According to HSE06 hybrid DFT, lanthanum incorporated on the dysprosium sublattice in bixbyite dysprosium oxide (on the 8a site with 6 O neighbours at a mean 2.28 Å) (remark: this charge state isn't settled) has a nearest-neighbour La–O distance, charge state +2 of 2.29 angstrom and a La displacement from the ideal lattice site, charge state +2 of 0.07 angstrom.